{"compound": "Hf4SiN3", "space_group": "P63/mmc, hexagonal", "system": "single oxygen impurity atom", "method": "r2SCAN", "heat of solution of O on N's site [eV]": -3.87, "heat of solution of O on N's site at saturation [eV]": 1.37, "change of volume by one atom of O on N's site [Å³]": 1.3}
{"compound": "CaY4N4", "space_group": "R3m, rhombohedral", "system": "single oxygen impurity atom", "method": "r2SCAN", "heat of solution of O on N's site [eV]": -7.42, "heat of solution of O on N's site at saturation [eV]": -0.48, "change of volume by one atom of O on N's site [Å³]": -4.2}